Computed values

SiO2/Si(111) interface with a nearby oxygen vacancy, 2.5 Å into the amorphous SiO2 from interface 2, at a site bonded to 2 Si by DFT-r2SCAN (remark: one site in one model; one charge is only metastable; a lower state of another sort isn't counted; the same calculation in HSE06 missed its lab check) → transition level above valence band of Si (+1/0) -2.64 eV